According to MS0, As₂Ba₂Cd in Ibam (constrained to the Ba₂MgAs₂ lattice) has a computed minimum direct energy gap of 1.229 eV.